Computed values

EAM (force field) run on Co₄NiAl₃ [#160] finished: volume = 11.9 Å³ per atom